Simulation summary

At the MACE-MPA-0 (machine-learned potential) level, tetragonal Zr-Pd-In compound ZrPd5In (P4/mmm) (remark: without LO-TO splitting) shows a maximum zone-center phonon frequency (no LO-TO splitting) of 195 cm^-1.

According to r²SCAN, tetragonal Hf-Pd-Mn compound HfPdMn (I4mm) (remark: not the ground state) has an elastic stiffness c12 of 106.4 GPa, an elastic stiffness c13 of 107.3 GPa, an elastic stiffness c33 of 172.4 GPa, an elastic stiffness c44 of 70.54 GPa, a maximum site-projected spin moment of 3.876 Bohr magnetons and a VRH Poisson's ratio of 0.316.

At the DFT-LDA level, Cu10AlPt (P-62m) shows an electronic density of states near the Fermi level (within about 0.4 eV) of 0.346 states/eV per atom.

According to GGA-PBEsol, Zn2PbS3 (P-3m1) has a V/N of 19 A^3/atom.

According to r²SCANh, triclinic Sr8Sn3GeP8 (P1) (on the lattice of Ba8Sn3GeP8) has a calculated smallest valence-to-conduction band gap at the same k-point of 1.206 eV.

At the CHGNet 0.3.0 (machine-learned potential) level, MgMoF6 (P-31c) shows a V/N of 14 A^3/atom.

According to PBE0+SOC, rhombohedral Li2SiTeO6 (R3) has an elastic stiffness c33 of 102.5 GPa, an elastic stiffness c44 of 10.11 GPa and a VRH Poisson's ratio of 0.305.

According to r²SCAN, CuOF (C2/m) (remark: doubtful) has a total magnetic moment per atom of 0.3 Bohr magnetons per atom.